DFT results

[transition-state theory on rev-vdW-DF2//r2SCAN+rVV10] hydroxylated α-cristobalite SiO₂(101) (single silanols, 4.9 OH/nm²), reaction O-AlH2(NMe3)* + NH3 → O-AlH(NH2)(NMe3)* + H2 (co-reactant's ligand exchange; following O-H* + AlH3(NMe3) → O-AlH2(NMe3)* + H2; the grafted Al is bonded to one O of the surface), 1.63 nm² cell (remark: r2SCAN+rVV10 missed its lab check on barriers; a barrierless path may exist): log10 reaction rate (s⁻¹ per free site, from the gas, 1 Torr, 100 °C) = 3.9, log10 reaction rate (s⁻¹ per free site, from the gas, 1 Torr, 200 °C) = 3.3, log10 reaction rate (s⁻¹ per free site, from the gas, 1 Torr, 300 °C) = 2.9, log10 reaction rate (s⁻¹ per free site, from the gas, 1 Torr, 400 °C) = 2.7, log10 surface reaction rate constant (s⁻¹, from the adsorbed state, 100 °C) = 6.3, log10 surface reaction rate constant (s⁻¹, from the adsorbed state, 200 °C) = 7.5
[transition-state theory on r2SCAN+rVV10] H-passivated Ge(001)-(2×1), reaction SiHCl3(g) + H* → SiHCl2* + HCl(g) (exchange with a surface group; the two bonds swap partners) at a surface Ge atom, 2.56 nm² cell (remark: not checked against measurements): base-10 logarithm of the per-site rate (s⁻¹, per free site) of barrier crossing from the gas at 1 Torr and 300 °C = -10.7, base-10 logarithm of the per-site rate (s⁻¹, per free site) of barrier crossing from the gas at 1 Torr and 400 °C = -8.8, base-10 logarithm of the per-site rate (s⁻¹, per free site) of barrier crossing from the gas at 1 Torr and 500 °C = -7.3, log10 k_ads→TS (k in s⁻¹) at 300 °C = -1.8, log10 k_ads→TS (k in s⁻¹) at 400 °C = 0.4, log10 k_ads→TS (k in s⁻¹) at 500 °C = 2.0
[transition-state theory on rev-vdW-DF2//r2SCAN+rVV10] Si(110) surface with each topmost Si atom bonded to one H atom, etch step (*Si)(*SiH)SiBr2 + HBr(g) → (*SiH)SiBr3 + *SiH (HBr breaking the Si-Si back bond; once the site has reacted with 1 HBr), 1.25 nm² cell (remark: r2SCAN+rVV10 missed its lab check on barriers; a lower path may exist): log10 reaction rate (s⁻¹ per free site, from gas, 1 Torr, 25 °C) = -21.3, log10 reaction rate (s⁻¹ per free site, from gas, 1 Torr, 250 °C) = -11.1, log10 reaction rate (s⁻¹ per free site, from gas, 1 Torr, 600 °C) = -5.6, log10 of the elementary-step rate constant in s⁻¹ from the adsorbed state at T = 25 °C = -16.1, log10 of the elementary-step rate constant in s⁻¹ from the adsorbed state at T = 250 °C = -4.2, log10 of the elementary-step rate constant in s⁻¹ from the adsorbed state at T = 600 °C = 2.2
[transition-state theory on r2SCAN+rVV10] otherwise H-covered InN(0001), reaction H2O(g) + C2H5* → OH* + C2H6(g) (exchange with a surface group; the molecule's H atom bonds to the surface group's C atom, and the rest of the molecule stays on the surface) at a surface In atom, H on three top atoms in four, a neighbouring In bears H, 1.30 nm² cell (remark: not checked against measurements): base-10 logarithm of the per-site rate (s⁻¹, per free site) of barrier crossing from the gas at 1 Torr and 400 °C = 4.8, base-10 logarithm of the per-site rate (s⁻¹, per free site) of barrier crossing from the gas at 1 Torr and 550 °C = 4.4, base-10 logarithm of the per-site rate (s⁻¹, per free site) of barrier crossing from the gas at 1 Torr and 700 °C = 4.2, log10 k_ads→TS (k in s⁻¹) at 400 °C = 7.0, log10 k_ads→TS (k in s⁻¹) at 550 °C = 8.0, log10 k_ads→TS (k in s⁻¹) at 700 °C = 8.7